compound  space group  system  functional  remark  result
reduced-density amorphous InGaZnO4 (ρ = 4.75 g cm⁻³)  -  O atom (bonded to 2 In and 1 Ga; 3.82 Å from the defect) at interstitial H (charge +1; as a hydroxyl; nearest metals In at 2.5 Å, In at 2.5 Å, Zn at 2.6 Å, In at 2.7 Å and In at 2.7 Å)  r2SCAN meta-GGA  such values missed their lab check; a learned potential made the glass  ¹⁷O quadrupole coupling C_Q (eQV_zz/h) 4.59 MHz; quadrupole asymmetry parameter η 0.29
isolated neutral Ti–Cd atom pair  -  pair energy minus the sum of the isolated-atom energies, lowest state found  scalar-relativistic MP2  not checked against measurements  interatomic potential at 0.3 Å 7063.0 eV; interatomic potential at 0.35 Å 4751.5 eV; interatomic potential at 0.4 Å 3327.5 eV; interatomic potential at 0.45 Å 2403.2 eV; interatomic potential at 0.5 Å 1784.4 eV; interatomic potential at 0.6 Å 1014.5 eV
the aqueous cleavage of the Si-N bond of Si(NH2)3-NHCH3 (a cluster model of SiCN) by water (helped by H3PO4)  -  3 further explicit waters, etchant at 1 mol/L, associative path  PBE0-D3(BJ)/SMD//B3LYP-D4  this method missed its lab check; the change with temperature is unreliable; probably overstates the barrier, as another protonated group would leave first; another path, with a much lower barrier, may be taken instead; ωB97M-V's Si-N barriers are far below those from measured etch rates  log10 of the Eyring rate constant per bond (s⁻¹) at 80 °C and 1 M etchant 6.6; log10 of the Eyring rate constant per bond (s⁻¹) at 160 °C and 1 M etchant 7.9
reaction Ni(CH3N(CH3)CHCH(CH3)O)(dmap)* → Ni(dmap)* + CH3N(CH3)CHCH(CH3)O* on Si-terminated NiSi2(111)  -  dmap: 1-dimethylamino-2-propoxide  harmonic transition-state theory on r²SCAN+rVV10//rev-vdW-DF2  the same calculation in rev-vdW-DF2 missed its lab check on barriers; an earlier saddle may be higher  log10 of the forward rate coefficient in s⁻¹ at 200 °C 11.1; log10 of the forward rate coefficient in s⁻¹ at 300 °C 11.6; log10 of the forward rate coefficient in s⁻¹ at 400 °C 12.0; log10 kb (s⁻¹ per site, unit coverages) at 300 °C 0.1
RhAl  Pm-3m  free-standing 0.95 nm diameter [100] nanowire, 16 atoms per repeat, as Al8Rh8  r2SCAN meta-GGA  -  mean bond-length relaxation (d_relaxed − d_ideal)/d_ideal from the ideal cut -1.5 %; maximum internuclear distance across the wire 8.5 Å
gas-phase reaction Ga(NEtMe) → GaH + MeN=CHMe  -  -  transition-state theory on r²SCAN-D4//PBE0-D3(BJ)  not checked against measurements; the saddle lies below the separated products  base-10 logarithm of the high-pressure limiting rate constant (in s⁻¹) at 200 °C -0.7; base-10 logarithm of the high-pressure limiting rate constant (in s⁻¹) at 300 °C 2.4; base-10 logarithm of the high-pressure limiting rate constant (in s⁻¹) at 400 °C 4.1
Mg+Ti co-substituted Al0.67Sc0.33N in the zinc blende structure (cation site fractions: Mg 2.08%, Ti 2.08%)  -  zero stress, one Al30Sc16TiMgN48 special quasirandom structure (SQS)  HSE06 on r²SCAN+rVV10 geometries  not checked against measurements  relative energy with respect to the wurtzite phase 115.4 meV per formula unit
reaction Rh(C2H4)2Cp(g) + 1/2 H2(g) → Rh(s) + CpH(g) + 2 C2H4(g)  -  -  ωB97M-V with measured sublimation enthalpies  this method missed its lab check  enthalpy change of the reaction at 298 K -0.28 eV
non-crystalline In–Ga–Zn oxide with [In]:[Ga]:[Zn] = 10:1:1  -  O atom (bonded to 2 In and 1 Ga at 1.90 to 2.17 Å), defect-free quenched configuration #2  HSE06 on r²SCAN geometries  such values missed their lab check; a learned potential made the glass  ¹⁷O quadrupole coupling C_Q (eQV_zz/h) 4.63 MHz
SiGe (F-43m) with In on 0.926% of the Si sites (2.2×10²⁰ cm⁻³)  -  ordered alloy, periodic array of neutral dopants, at the undoped r2SCAN lattice, no spin-orbit coupling  TASK on r²SCAN geometries  the same calculation in HSE06 missed its lab check  calculated Δ(EC − EV) on doping for the host-like band edges -0.052 eV
amorphous Ta2O5 with 4.7 OH per nm²  -  reaction O-[C3H9Si]* + MoO2Cl2 → O-MoOCl2(O[C3H9Si])* at a full inhibitor layer of (dimethylamino)trimethylsilane (bound by SiMe3(NMe2) + H* → SiC3H9* + C2H7N; 3.9 per nm²), less one molecule per cell,, 1.27 nm² cell, gas at 10 Pa  transition-state theory on optB88-vdW//r²SCAN+rVV10  not checked against measurements; one patch of a glass that a learned potential made; the slab has a lower form; with estimated vibrations  log10(k/s⁻¹) from the adsorbed state at 400 °C -1.4
F-43m SiGe host with tin incorporated at 3.7% of the germanium lattice positions (8.7×10²⁰ cm⁻³)  -  ordered alloy, periodic dopants in charge state q = 0, undoped lattice parameters from r2SCAN, w/o SOC  HSE06 on r²SCAN geometries  not checked against measurements  free-carrier-to-dopant ratio n_free/N_dop (carriers in host bands) 0.00; calculated band gap of the pristine host 1.100 eV; calculated lowest unoccupied minus highest occupied band energy in the doped supercell over the k-point set 1.067 eV
alpha-quartz SiO2  P3221  B on Si's site next to a vacancy of O, charge +1, atom: O with 3 Si at 1.77 to 1.82 Å, 1.8 Å from the defect  HSE06 ΔSCF on r²SCAN geometries  such values missed their lab check; an unsure alignment  EB(O 1s) − EB(O 1s, perfect crystal) 3.03 eV
tungsten carbide (WC)  P-6m2  freestanding 0.44 nm thick membrane with (11-20) surface orientation, made, 3-atomic-layer-thick film  PBEsol on rescaled r²SCAN geometries  functionals differ widely on its moments  largest local magnetic moment on any atom 0.00 μ_B
gas-phase formation of RhH(CO)2 and BH2CH2CHCH2 from Rh(CH2CHCH2)(CO)2 and BH3 via ligand exchange  -  -  r²SCAN-D4//ωB97X-D3(BJ)  not checked against measurements  ΔHTS (298 K, singlet, step 2 of 2, vs. separated reactants) -30.5 kJ/mol
bare Ru(0001)  -  reaction HfCpCl3 → Hf(C5H5)Cl2* + Cl* (HfCpCl3 = trichloro(cyclopentadienyl)hafnium) at a full inhibitor layer of (dimethylamino)trimethylsilane (bound by SiMe3(NMe2) → SiC5H14N* + ½ H2; 1.9 per nm²), 1.57 nm² cell  optB88-vdW//r²SCAN+rVV10  not checked against measurements; from a constrained structure, not a true saddle; the inhibitors move aside, over an unknown barrier; the top may be a constrained point on the way into the layer  energy of the transition state with respect to the separated reactants -0.28 eV; shift of the transition-state energy by the inhibitor, inhibited less uninhibited surface, each at its best site 2.00 eV
amorphous In-Zn oxide (In:Zn = 1:3)  -  O atom (neighbours Zn at 1.90 Å (which has 4 O), Zn at 1.93 Å (4 O), In at 2.08 Å (5 O); 2.77 Å from the defect) at an O vacancy holding two H (charge 0; as two H on metals; the missing O was bonded to 1 In and 3 Zn; nearest metals Zn at 1.9 Å, Zn at 2.1 Å, Zn at 2.2 Å, In at 2.3 Å and Zn at 3.0 Å)  LAK ΔSCF on r²SCAN geometries  not checked against measurements; a learned potential made the glass  O 1s core-level binding energy shift relative to the O average in the defect-free film -0.32 eV
gas-phase formation of CH3Si(CH3)2SiH3 and HCl from SiCl(CH3)3 and SiH4 by silylation  -  -  ωB97X-D3(BJ)  -  Si–Cl interatomic distance for the bond that reacts in the first reactant 2.08 Å; MBO of the reacting Si–Cl bond in reactant 1 1.09; Hirshfeld charge of Si in the first reactant 0.39 e; separation between the H and Si atoms of the second reactant's reacting bond 1.48 Å; Mayer bond order in reactant 2 of the H–Si bond involved in the reaction 0.96
dissociation of adsorbed CH into adsorbed C and H atoms on the Al/Ni-terminated NiAl(110) surface  -  -  rev-vdW-DF2  this method missed its lab check  activation energy from the adsorbed reactant 1.14 eV
non-crystalline In–Ga–Zn oxide with [In]:[Ga]:[Zn] = 1:3:6  -  Zn atom (bonded to 4 O; 3.77 Å from the defect) at an O vacancy holding one H (charge -1; as H on metal; the missing O was bonded to 1 In, 2 Ga and 1 Zn; nearest metals Ga at 1.7 Å, Ga at 1.7 Å, Zn at 1.9 Å, In at 2.6 Å and Ga at 3.2 Å)  LAK on r²SCAN geometries  such values missed their lab check; a learned potential made the glass; metals trap two of the electrons, and in HSE06 such forms are almost never as stable as charge +1  ⁶⁷Zn quadrupole coupling constant (C_Q) 20.2 MHz
Al2O3 film on (0001)-oriented 4H-SiC  -  Al atom (bonded to 5 O at 1.75 to 1.94 Å; 1.6 Å into the amorphous Al2O3 from the interface at the C face (000-1) of 4H-SiC) in a stack  r²SCAN ΔSCF on HSE06 geometries  atoms' shifts narrowly missed their lab check; one small model of the interface; the frozen core made Al's shifts 12% off in test molecules  Al 2p binding energy shift relative to the average inside the amorphous Al2O3 -0.37 eV
HfI4 on a (2×1)-O overlayer at threefold hollows on W(110), θ_O = 1/2 ML  -  0.88 intact molecules per nm²  r²SCAN+rVV10  -  net charge of the adsorbed species by Bader partitioning 0.39 e; work function change upon adsorption -0.12 eV
cleavage of adsorbed SiH2N(C(CH3)(NCH3))(CH3) into surface-bound N,N'-dimethylacetamidinate and SiH2 on the silicon-terminated (011) face of IrSi (axes chosen so that b < a < c)  -  Me-amd: N,N'-dimethylacetamidinate  harmonic transition-state theory on rev-vdW-DF2  this method missed its lab check on barriers  log10 of the forward rate coefficient in s⁻¹ at 200 °C 7.3; log10 of the forward rate coefficient in s⁻¹ at 300 °C 8.2; log10 of the forward rate coefficient in s⁻¹ at 400 °C 8.9; log10 kb (s⁻¹ per site, unit coverages) at 300 °C 7.1
gaseous Ga(OEt)  -  name: ethoxogallium  CCSD(T)//ωB97X-D3(BJ)  not checked against measurements  IE_v 9.31 eV; IP_ad 9.03 eV